DFT results

When W substituting for Ti at the (131) twin boundary in C54 TiSi2 (substituting on the most compressed Ti site, one solute atom per 0.73 nm², with a the shortest axis and c the longest) is calculated with r²SCAN (remark: not checked against measurements), the segregation energy relative to a substitutional site in bulk TiSi₂ (negative = favorable segregation) is 0.28 eV.

We ran r²SCAN on P substituting for Si at the coincidence interface of C54 TiSi2(001) with Si-terminated 3C-SiC(111) (substituting on the most open Si site, one solute atom per 0.59 nm², matched at 3:7 surface cells, rotated by 10.7°, SiC strained by 1.6% and 1%, with a the shortest axis and c the longest) (remark: not checked against measurements; an idealized interface, with no sites tried inside the SiC) and found that its segregation energy relative to a substitutional site in bulk TiSi₂ (negative = favorable segregation) is 0.39 eV.

We ran GGA-PBEsol on Cl substituting for Ti at the coincidence interface of C54 TiSi2(001) with bcc Ta(110) (one solute atom per 1.18 nm², matched at 6:15 surface cells, rotated by 10.7°, Ta strained by 1.6% and 0.2%, with a the shortest axis and c the longest) (remark: not checked against measurements; an idealized interface, with no sites tried inside the Ta) and found that its E_seg at the most stable segregation site, relative to a substitutional site in bulk TiSi₂ (negative if bound) is -3.57 eV.

When Cl substituting for Si at the coincidence interface of C54 TiSi2(001) with Ru(0001) (substituting on the most open Si site, one solute atom per 0.79 nm², matched at 1:3 surface cells, rotated by 29.9°, Ru strained by 2% and 1.4%, with a the shortest axis and c the longest) is calculated with r²SCAN (remark: not checked against measurements; an idealized interface, with no sites tried inside the Ru), the segregation energy relative to a substitutional site in bulk TiSi₂ (negative = favorable segregation) is -0.29 eV.

When Al substituting for Ti at the coincidence interface of C54 TiSi2(001) with two sheets of graphene (substituting on the most open Ti site, one solute atom per 0.59 nm², matched at 1:4 surface cells, rotated by 0.1°, graphene strained by -2.8% and -3.4%, with a the shortest axis and c the longest) is calculated with r2SCAN+rVV10 (remark: not checked against measurements; an idealized interface, with no sites tried inside the graphene), the segregation energy relative to a substitutional site in bulk TiSi₂ (negative = favorable segregation) is -1.48 eV.

When B substituting for Si at the metastable form of the coincidence interface of C54 TiSi2(001) with N-terminated wurtzite AlN(000-1) (substituting for Si 1.7 Å from the interface plane, one solute atom per 0.79 nm², matched at 4:9 surface cells, rotated by 0.1°, AlN strained by 2.5% and 1.9%, with a the shortest axis and c the longest) is calculated with r²SCAN (remark: not checked against measurements; an idealized interface, with no sites tried inside the AlN; the clean interface may be only metastable; the solute relaxes over 1 Å off that site), the segregation energy relative to a substitutional site in bulk TiSi₂ (negative = favorable segregation) is -1.01 eV.

We ran RPBE on S substituting for Ti at the coincidence interface of C54 TiSi2(001) with Ti-terminated TiN(111) (one solute atom per 1.38 nm², matched at 7:19 surface cells, rotated by 4.2°, TiN strained by -3.1% and -3.6%, with a the shortest axis and c the longest) (remark: not checked against measurements; an idealized interface, with no sites tried inside the TiN; the host has moments that may be an artifact; the interface was relaxed in a higher electronic state) and found that its E_seg at the most stable segregation site, relative to a substitutional site in bulk TiSi₂ (negative if bound) is -3.07 eV.

We ran r²SCAN on As-for-Si substitution at the coherent TiSi₂(C54)(001)/O-terminated SiO₂(α-quartz)(0001) interface (substituting on the most compressed Si site, one solute atom per 0.59 nm², matched at 1:1 surface cells, rotated by 0.1°, SiO2 strained by -2.9% and -3.4%, with a the shortest axis and c the longest) (remark: not checked against measurements; an idealized interface, with no sites tried inside the SiO2; the solute relaxes over 1 Å off that site) and found that its segregation energy relative to a substitutional site in bulk TiSi₂ (negative = favorable segregation) is 0.66 eV.